Compound, Symmetry, System, Method, Remark, Result
HfS2, -, two-dimensional crystal, HSE06, -, conduction band minimum below the vacuum level 4.87 eV
SrSi2-type BaSi2, -, -, r2SCAN+D3(BJ), -, calculated energy of the lowest unoccupied state relative to the highest occupied state 0.184 eV
Pb2CdS3(001) surface, No. 71, 18.2-Å-thick slab, HSEsol, -, valence band maximum below the vacuum level 4.67 eV
Au7Ag6, No. 166, -, EAM (force field), without LO-TO splitting, ω_max(Γ) 180 cm^-1
In7Te10, No. 155, "Mo replacing Te (site 3 of 5), substituted fraction x = 1/20", r2SCAN, -, lattice parameter a 14.85 Å; c 19.09 Å; mean dopant–neighbour distance over the 2 closest atoms 2.928 Å; relative change in volume per atom -5.360 %
Zr2Nb3TaGe4, No. 6, -, PBEsol, -, "density of states within about 0.4 eV of the Fermi energy 0.397 states/eV per atom; energy of mixing ΔE_mix (reference states: Zr5TaGe4 and Nb5TaGe4, both in space group P4/m) -7.952 meV per atom"
CaMg4Ag2, P42/mnm, -, HSE06, -, calculated bandgap energy 0.00 eV
In2AlGa5B2P10, No. 8, -, HSE06, doubtful: it includes the strain energy of another functional's geometry, "energy of mixing ΔE_mix (reference states: InGa3BP5 and InAl3BP5, both in space group R3m) 0.605 meV per atom"
La6Te3SeS2, C2/m, -, PBEsol, -, density of states within about 0.4 eV of the Fermi energy 0.509 states/eV per atom
IrPd3Ni4Si8, No. 8, "neutral Pd-site vacancy (next to 2 Ni, 2 Pd and 6 Si), 32-site supercell", HISS, -, density of states within about 0.4 eV of the Fermi energy 0.204 states/eV per atom
LiO3(100) surface, No. 44, 8.2-Å-thick slab, PBEsol, -, density of states within about 0.2 eV of the Fermi energy 0.400 states/eV per atom
In2Te3, No. 1, "Al replacing In (4-fold site), substituted fraction x = 1/14", r2SCAN+D3(BJ), "doubtful: the cells may differ in a second way, such as a distortion that only some of them made, so their differences needn't come from the stated change", lattice parameter a 4.293 Å; b-axis length 4.292 Å; c 10.49 Å
Nb2CN(11-20) surface, No. 187, 4.5-Å-thick slab, r2SCAN, -, surface energy γ 3.00 J/m²
ScIrCoIn(110) surface, No. 216, 4.4-Å-thick slab, PBEsol, -, surface energy γ 1.57 J/m²
LaTaGe(100) surface, No. 129, 6.1-Å-thick slab, PBEsol, -, WF 3.39 eV
RuCoGa2, No. 225, -, LDA, -, heat of formation -0.34 eV per atom